## intermetallic YRhZn (space group Pnma)
r²SCAN results
E_surf for the lowest-energy termination of the most easily formed face: 1.22 J/m2

## ordered W0.4Mo0.6 (space group I4/mmm)
r²SCAN results
E_surf for the lowest-energy termination of the most easily formed face: 3.05 J/m2
WF of the most easily formed facet in its most stable termination: 4.57 eV

## Nb3SiC (space group Cmcm)
r²SCAN results
E_surf for the lowest-energy termination of the most easily formed face: 1.95 J/m2
WF of the most easily formed facet in its most stable termination: 4.33 eV

## zirconium titanium oxide (ZrTi2O) (space group Cmmm)
r²SCAN results
E_surf for the lowest-energy termination of the most easily formed face: 1.96 J/m2
WF of the most easily formed facet in its most stable termination: 3.64 eV

## CuSn2As3 (space group Cc)
r²SCAN results
E_surf for the lowest-energy termination of the most easily formed face: 0.59 J/m2

## zirconium rhodium germanide (ZrRhGe) (space group Pnma)
r2SCAN+rVV10 results
E_surf for the lowest-energy termination of the most easily formed face: 2.06 J/m2

## iron aluminum silicide (Fe3AlSi2) (space group P-3m1)
r²SCAN results
E_surf for the lowest-energy termination of the most easily formed face: 2.15 J/m2
WF of the most easily formed facet in its most stable termination: 4.59 eV

## lanthanum gallium nitride (La3GaN) (space group Pm-3m)
r²SCAN results
E_surf for the lowest-energy termination of the most easily formed face: 0.71 J/m2
WF of the most easily formed facet in its most stable termination: 2.56 eV

## Zr5CuSb3 (space group P63/mcm)
r2SCAN+rVV10 results
E_surf for the lowest-energy termination of the most easily formed face: 1.24 J/m2
WF of the most easily formed facet in its most stable termination: 4.31 eV

## Fe5Pt3 (space group Cmmm)
r²SCAN results
E_surf for the lowest-energy termination of the most easily formed face: 1.92 J/m2
WF of the most easily formed facet in its most stable termination: 4.81 eV

## Y4GeTe3 (space group Cmmm)
r2SCAN+rVV10 results
E_surf for the lowest-energy termination of the most easily formed face: 0.50 J/m2
WF of the most easily formed facet in its most stable termination: 2.94 eV

## HfAl7 (space group Fm-3m)
r²SCAN results
E_surf for the lowest-energy termination of the most easily formed face: 0.93 J/m2
WF of the most easily formed facet in its most stable termination: 4.15 eV